When the F_O–Lu_Hf center in baddeleyite-type hafnium(IV) oxide (minimum-energy configuration at every charge state) is calculated with r2SCAN meta-GGA (remark: not checked against measurements), the P_min (q = 0), lowest principal value of the elastic dipole tensor P_ij (P > 0 for expansion) is 3.4 eV, the intermediate principal elastic dipole component, charge 0 (sign convention: positive = expansive) is 5.8 eV and the P_1 in the 0 charge state (elastic dipole principal values ordered P_1 ≥ P_2 ≥ P_3, positive for dilatation of the crystal) is 9.1 eV. We ran HSE06 hybrid DFT on the Ga_Zr–N_O center in m-zirconium(IV) oxide (minimum-energy configuration at every charge state) (remark: not checked against measurements) and found that its lowest eigenvalue of the elastic dipole tensor in charge state +4, with the Fermi level at the VBM (positive for lattice expansion) is 2.2 eV, its intermediate principal double-force moment of the defect (elastic dipole, positive = expansive), charge +4, Fermi level at the top of the valence band is 16.6 eV and its largest principal value of the elastic dipole tensor in charge state +4 with the Fermi level at the VBM (positive for lattice expansion) is 20.1 eV. We ran r2SCAN meta-GGA on the C_Si–V_Si center in β-trisilicon tetranitride (space group P6_3/m) (minimum-energy configuration at every charge state) (remark: the spin is unsure; the supercell may bias an open shell's anisotropy; not checked against measurements) and found that its P_min (q = 0), lowest principal value of the elastic dipole tensor P_ij (P > 0 for expansion) is -13.6 eV, its intermediate principal elastic dipole component, charge 0 (sign convention: positive = expansive) is -11.0 eV and its P_1 in the 0 charge state (elastic dipole principal values ordered P_1 ≥ P_2 ≥ P_3, positive for dilatation of the crystal) is 14.3 eV. When the B_Ga–Sc_Ga center in wurtzite gallium mononitride (space group P6_3mc) (minimum-energy configuration at every charge state) is calculated with DD-r2SCAN (remark: not checked against measurements), the P_min (q = 0), lowest principal value of the elastic dipole tensor P_ij (P > 0 for expansion) is -11.2 eV, the intermediate principal elastic dipole component, charge 0 (sign convention: positive = expansive) is -9.5 eV and the P_1 in the 0 charge state (elastic dipole principal values ordered P_1 ≥ P_2 ≥ P_3, positive for dilatation of the crystal) is -7.8 eV. We ran r2SCAN meta-GGA on the Y_Al–H_i center in alpha-aluminum(III) oxide (space group R-3c) (minimum-energy configuration at every charge state) (remark: not checked against measurements) and found that its lowest eigenvalue of the elastic dipole tensor in charge state -1, with the Fermi level at the VBM (positive for lattice expansion) is 16.2 eV, its intermediate principal double-force moment of the defect (elastic dipole, positive = expansive), charge -1, Fermi level at the top of the valence band is 36.6 eV and its largest principal value of the elastic dipole tensor in charge state -1 with the Fermi level at the VBM (positive for lattice expansion) is 36.6 eV. We ran DFT (PBEsol) on interstitial Au in rutile GeO2 (space group P42/mnm) (in the lowest form on its migration path) (remark: not checked against measurements) and found that its lowest eigenvalue of the elastic dipole tensor in charge state +3, with the Fermi level at the VBM (positive for lattice expansion) is 29.4 eV, its intermediate principal double-force moment of the defect (elastic dipole, positive = expansive), charge +3, Fermi level at the top of the valence band is 40.1 eV and its largest principal value of the elastic dipole tensor in charge state +3 with the Fermi level at the VBM (positive for lattice expansion) is 42.9 eV. When the Pt_i defect in cubic boron nitride (in the lowest-energy configuration along its migration path) is calculated with r2SCAN meta-GGA (remark: not checked against measurements), the P_min (q = 0), lowest principal value of the elastic dipole tensor P_ij (P > 0 for expansion) is 48.1 eV, the intermediate principal elastic dipole component, charge 0 (sign convention: positive = expansive) is 49.3 eV and the P_1 in the 0 charge state (elastic dipole principal values ordered P_1 ≥ P_2 ≥ P_3, positive for dilatation of the crystal) is 81.7 eV. We ran r2SCAN meta-GGA on Sb on Zn's site in ZnTe (space group F-43m) (in its lowest form at each charge) (remark: not checked against measurements) and found that its P_min (q = 0), lowest principal value of the elastic dipole tensor P_ij (P > 0 for expansion) is 5.1 eV, its intermediate principal elastic dipole component, charge 0 (sign convention: positive = expansive) is 8.7 eV and its P_1 in the 0 charge state (elastic dipole principal values ordered P_1 ≥ P_2 ≥ P_3, positive for dilatation of the crystal) is 8.7 eV. We ran DD-r2SCAN on the Si_C–F_i center in 4H-carborundum (minimum-energy configuration at every charge state) (remark: not checked against measurements) and found that its lowest eigenvalue of the elastic dipole tensor in charge state -1, with the Fermi level at the VBM (positive for lattice expansion) is 31.5 eV, its intermediate principal double-force moment of the defect (elastic dipole, positive = expansive), charge -1, Fermi level at the top of the valence band is 33.7 eV and its largest principal value of the elastic dipole tensor in charge state -1 with the Fermi level at the VBM (positive for lattice expansion) is 40.1 eV. We ran r2SCAN meta-GGA on S on O's site next to Sn on Si's site in α-quartz SiO2 (space group P3221) (in its lowest form at each charge) (remark: the supercell may bias an open shell's anisotropy; not checked against measurements) and found that its lowest eigenvalue of the elastic dipole tensor in charge state -1, with the Fermi level at the VBM (positive for lattice expansion) is 6.4 eV, its intermediate principal double-force moment of the defect (elastic dipole, positive = expansive), charge -1, Fermi level at the top of the valence band is 13.1 eV and its largest principal value of the elastic dipole tensor in charge state -1 with the Fermi level at the VBM (positive for lattice expansion) is 16.0 eV. When Os on Zn's site in wurtzite ZnO (space group P63mc) (in its lowest form at each charge) is calculated with DD-r2SCAN (remark: not checked against measurements), the lowest eigenvalue of the elastic dipole tensor in charge state +3, with the Fermi level at the VBM (positive for lattice expansion) is 11.8 eV, the intermediate principal double-force moment of the defect (elastic dipole, positive = expansive), charge +3, Fermi level at the top of the valence band is 19.2 eV and the largest principal value of the elastic dipole tensor in charge state +3 with the Fermi level at the VBM (positive for lattice expansion) is 19.6 eV. When the Al_Si–H_i center in hafnon (hafnium(IV) silicate) (minimum-energy configuration at every charge state) is calculated with HSE06 hybrid DFT (remark: the pair may not be bound; not checked against measurements), the lowest eigenvalue of the elastic dipole tensor in charge state -2, with the Fermi level at the VBM (positive for lattice expansion) is 6.8 eV, the intermediate principal double-force moment of the defect (elastic dipole, positive = expansive), charge -2, Fermi level at the top of the valence band is 10.8 eV and the largest principal value of the elastic dipole tensor in charge state -2 with the Fermi level at the VBM (positive for lattice expansion) is 27.3 eV.